1. beta-Ga₂O₃ (C2/m, no. 12), nitrogen-vacancy pair (N_{O}–V_{O}), on the O site with 4 Ga neighbours at a mean 2.01 Å and the O site with 3 Ga neighbours at a mean 1.87 Å, net spin 0 μB at charge +3 and 1 μB at charge +2: HISS (remark: a lower electronic state was found; the pair isn't bound at some charges; from an extrapolated curve; such values missed their lab check) Franck–Condon shift dFC in charge state +2, from the geometry of charge state +3 4.49 eV, S (q = +2, from the q = +3 geometry) 120
2. monoclinic ZrO₂, antimony at the zirconium position (Sb_{Zr}), net spin 1 μB at charge 0 and 0 μB at charge -1: HISS (remark: one charge is never the lowest (negative U); such values missed their lab check) Franck–Condon shift dFC in charge state 0, from the geometry of charge state -1 1.26 eV, S (q = 0, from the q = -1 geometry) 27, effective harmonic phonon energy of the q = 0 potential energy curve in the 0/-1 configuration coordinate diagram 41 meV, Franck–Condon shift dFC in charge state -1, from the geometry of charge state 0 1.35 eV, S (q = -1, from the q = 0 geometry) 31, effective harmonic phonon energy of the q = -1 potential energy curve in the 0/-1 configuration coordinate diagram 38 meV
3. ferroelectric orthorhombic HfO₂, tungsten at the hafnium position (W_{Hf}), net spin 3 μB at charge -1 and 2 μB at charge -2: DD-r2SCAN (remark: one charge is never the lowest (negative U); from an extrapolated curve; such values missed their lab check) Franck–Condon shift dFC in charge state -2, from the geometry of charge state -1 1.31 eV, S (q = -2, from the q = -1 geometry) 47
4. zinc-blende GaP, cobalt at the gallium position (Co_{Ga}), net spin 2 μB at charge 0 and 3 μB at charge -1: HISS (remark: depends on the cell's size; from an extrapolated curve; such values missed their lab check) Franck–Condon shift dFC in charge state 0, from the geometry of charge state -1 0.06 eV, S (q = 0, from the q = -1 geometry) 2.1